DFT results

MnIr2Ga4 (space group R-3m) was studied in HSE12s, where its calculated VBM–CBM gap equals 0.00 eV.
PbSnHg$_2$Se$_4$ (space group R3m) was studied in SG4, where its calculated VBM–CBM gap equals 0.00 eV.
ZrNbSi$_2$As$_2$ (space group P4mm) was studied in MS-PBEl, where its calculated VBM–CBM gap equals 0.00 eV.
Ti$_2$MoS$_4$Se$_2$ (space group P3m1) was studied in DFT-HSE06, where its calculated VBM–CBM gap equals 0.00 eV.
Pt3AgCu4 (space group Pmm2) (-1% uniaxial strain along [010]) was studied in r2SCAN+D3(BJ)-ATM, where its calculated VBM–CBM gap equals 0.00 eV.
Within r2SCAN+D3(BJ), Hf2SnS5Se (space group P3m1) (remark: doubtful: two programs disagree under rev-vdW-DF2) is found to have a calculated VBM–CBM gap of 0.86 eV.
Within DFT-r2SCAN, InGaAl2Sb4 (space group R3m) is found to have a calculated VBM–CBM gap of 0.36 eV.
Ba$_2$Cu$_2$BiAs (space group P-6m2) was studied in DFT-r2SCAN, where its calculated VBM–CBM gap equals 0.00 eV.